Compound & Case & Theory & Remark & NQCC C_Q for Ga-71 [MHz] & EFG asymmetry parameter η \\
\hline
amorphous InGaZnO$_{4}$ (a-InGaZnO$_{4}$) & Ga atom (bonded to 4 O; 3.74 Å from the defect) at an O vacancy (charge 0; the missing O was bonded to 2 In, 1 Ga and 1 Zn; nearest metals Ga at 1.4 Å, In at 2.0 Å, Zn at 2.5 Å, In at 2.7 Å and Zn at 3.2 Å) & r²SCAN & such values missed their lab check; a learned potential made the glass & 20.4 & 0.30 \\